RbRhNp2S4 in Cmcm by r²SCAN => magnetization M 0.85 μ_B/atom
CaCu2V2O8 in P21/c by r²SCAN => magnetization M 0.00 μ_B/atom
Co$_{2}$PO$_{4}$Cl in C2/c, No. 15 by r2SCAN+U => magnetization M 0.00 μ_B/atom
In$_{3}$Co$_{2}$Ca in Cmcm, No. 63 by r²SCAN => magnetization M 0.51 μ_B/atom
Ca3PtO6 in R-3 by r²SCAN => magnetization M 0.20 μ_B/atom
In$_{2}$Cu$_{4}$Ti$_{3}$ in P$\bar{3}$m1, No. 164 by r²SCAN => magnetization M 0.20 μ_B/atom
FeCuO in P4/nmm, No. 129 by r²SCAN => magnetization M 0.00 μ_B/atom
CoW in P6$_{3}$/mmc, No. 194 by r²SCAN => magnetization M 0.00 μ_B/atom
IrFe$_{14}$V in Cmmm, No. 65 by r²SCAN => magnetization M 2.19 μ_B/atom
UPdGa5 in P4/mmm by r²SCAN => magnetization M 0.00 μ_B/atom
NbTiO$_{4}$ in I4$_{1}$md, No. 109 by r2SCAN+U => magnetization M 0.00 μ_B/atom
Rb3Ag2NiBr9 in P-3m1 by r2SCAN+U+rVV10 => magnetization M 0.00 μ_B/atom
Pd$_{6}$Fe$_{2}$B in Fm$\bar{3}$m, No. 225 by r²SCAN => magnetization M 0.00 μ_B/atom
Ni$_{9}$WSb$_{2}$ in P4/mmm, No. 123 by r²SCAN => magnetization M 0.15 μ_B/atom
PuBaCl$_{6}$ in R$\bar{3}$, No. 148 by r2SCAN+U => magnetization M 0.50 μ_B/atom
Ni$_{6}$Y$_{12}$Ca in Im$\bar{3}$, No. 204 by r²SCAN => magnetization M 0.06 μ_B/atom